With r²SCAN, we obtain for N trapped at a vacancy of Si in IrSi in Pnma (N next to 4 Ir, host Ir displaced off the lattice sites) a shortest N-Ir distance of 1.99 Å, a distance of N from the nearest ideal Si site (a vacated one) of 1.02 Å and a distance of N from the nearest vacated Ir site of 2.8 Å.